First-principles data

## rhombohedral Sr₂Pt₃ intermetallic in R-3m
r2SCAN results
bulk elastic modulus: 85 GPa

## Rb2NaSmF6 in Fm-3m
r2SCAN results
bulk elastic modulus: 39 GPa

## tetragonal yttrium oxyfluoride
r2SCAN results
bulk elastic modulus: 136 GPa

## Ag8Sn3 in C2/m
r2SCAN results
bulk elastic modulus: 85 GPa